Simulation summary

Formula	Space group	Theory	Result
Ti₄La₅O₁₅	P2₁/c	r2SCAN+U	magnetisation 0.039 T
MoMgO₄	I4₁/amd	r²SCAN	energy above hull 88 meV/atom; cohesive energy 5.52 eV/atom; density 4.08 g/cm³
ordered Ta₀.₅Nb₀.₅Rh	P4/mmm	r²SCAN	interband ε2 (0.5 eV) 43; interband ε2 (0.75 eV) 25; interband ε2 (1 eV) 20; interband ε2 (1.25 eV) 17; interband ε2 (1.5 eV) 17; interband ε2 (2 eV) 34
K2AtBr	R-3m	r2SCAN+rVV10	electron density of states mass 0.32 m_e; effective density of conduction states at 300 K 4.6e+18 per cm³; distance to the next conduction band 1.78 eV; hole mass 2.3 m_e; hole density of states mass 4.6 m_e; effective density of valence states at 300 K 2.5e+20 per cm³